Calculated properties

We ran HSE06 on an O vacancy with added N near the interface of Al2O3 on 4H-SiC(0001) (0.8 Å into the amorphous Al2O3 from interface 1, the Si face, (0001), of 4H-SiC against Al2O3) (remark: one site in one model; shallow levels aren't counted; includes a wider rearrangement of the stack) and found that its equilibrium charge state for E_F = E_VBM of 4H-SiC is 0.00 e and its equilibrium charge state at E_F = E_C in 4H-SiC is -1 e. When a C vacancy near the SiO2 interface on both polar faces of 4H-SiC (model 3) (SiO2 on silicon-face (0001) 4H-SiC, site in the SiC 1.2 Å away from interface 1, with 4 nearest-neighbour Si) is calculated with TASK (remark: one site in one model; shallow levels aren't counted; the defect moves or rebonds away from this site), the equilibrium charge state for E_F = E_VBM of 4H-SiC is 2 e and the equilibrium charge state at E_F = E_C in 4H-SiC is -2 e.